Q: What does r²SCAN+U give for BaLaNiNbO6 (P1)?
A: The 3d orbital population per Ni atom (occupied states) is 8.2, the band center ε_3d − E<sub>VBM</sub> of occupied Ni states is -2.37 eV, the 4d orbital population per Nb atom (occupied states) is 2.6, the band center ε_4d − E<sub>VBM</sub> of occupied Nb states is -3.57 eV, the 2p orbital population per O atom (occupied states) is 5.0 and the band center ε_2p − E<sub>VBM</sub> of occupied O states is -2.11 eV.

Q: What does DFT (r2SCAN) give for Tl<sub>2</sub>HgPdF<sub>6</sub> (Fm-3m)?
A: The 6s orbital population per Tl atom (occupied states) is 1.9, the band center ε_6s − E<sub>VBM</sub> of occupied Tl states is -3.88 eV, the 6p orbital population per Tl atom (occupied states) is 0.4, the band center ε_6p − E<sub>VBM</sub> of occupied Tl states is -4.52 eV, the 5d orbital population per Hg atom (occupied states) is 9.9 and the band center ε_5d − E<sub>VBM</sub> of occupied Hg states is -5.58 eV.

Q: What does r²SCAN+rVV10 give for K2AgSrCl5 (Cmc21)?
A: The 3p orbital population per K atom (occupied states) is 6.0, the band center ε_3p − E<sub>VBM</sub> of occupied K states is -12.37 eV, the 4d orbital population per Ag atom (occupied states) is 9.9, the band center ε_4d − E<sub>VBM</sub> of occupied Ag states is -1.80 eV, the 3p orbital population per Cl atom (occupied states) is 5.7 and the band center ε_3p − E<sub>VBM</sub> of occupied Cl states is -2.38 eV.

Task: estimate the r²SCAN+rVV10 result for RbAlP2S7 (C2).
Answer: 4p orbital population per Rb atom (occupied states) 6.0, band center ε_4p − E<sub>VBM</sub> of occupied Rb states -9.89 eV, 3p orbital population per Al atom (occupied states) 1.7, 3p orbital population per P atom (occupied states) 2.8, 3p orbital population per S atom (occupied states) 4.6 and band center ε_3p − E<sub>VBM</sub> of occupied S states -2.29 eV

Task: estimate the DFT (r2SCAN) result for La3Ir2Cu3 (Cmcm).
Answer: 3d orbital population per Cu atom (occupied states) 9.7 and Cu 3d-band center vs. E<sub>F</sub> (occupied states) -3.07 eV

Task: estimate the DFT (r2SCAN) result for NbV<sub>2</sub>B<sub>4</sub> (Immm).
Answer: 4d orbital population per Nb atom (occupied states) 4.1, Nb 4d-band center vs. E<sub>F</sub> (occupied states) -4.52 eV, 3d orbital population per V atom (occupied states) 3.9, V 3d-band center vs. E<sub>F</sub> (occupied states) -2.64 eV, 2p orbital population per B atom (occupied states) 2.5 and B 2p-band center vs. E<sub>F</sub> (occupied states) -5.24 eV

Q: What does DFT (r2SCAN) give for AcCdSi (Imma)?
A: The 6d orbital population per Ac atom (occupied states) is 2.6, the Ac 6d-band center vs. E<sub>F</sub> (occupied states) is -2.29 eV, the 5f orbital population per Ac atom (occupied states) is 0.4, the Ac 5f-band center vs. E<sub>F</sub> (occupied states) is -2.84 eV, the 4d orbital population per Cd atom (occupied states) is 9.9 and the Cd 4d-band center vs. E<sub>F</sub> (occupied states) is -9.21 eV.

Task: estimate the DFT (r2SCAN) result for Sr<sub>2</sub>Ir<sub>2</sub>Sn (C2/c).
Answer: 5d orbital population per Ir atom (occupied states) 8.4, Ir 5d-band center vs. E<sub>F</sub> (occupied states) -2.30 eV, 5s orbital population per Sn atom (occupied states) 1.6, Sn 5s-band center vs. E<sub>F</sub> (occupied states) -7.73 eV, 5p orbital population per Sn atom (occupied states) 3.1 and Sn 5p-band center vs. E<sub>F</sub> (occupied states) -2.90 eV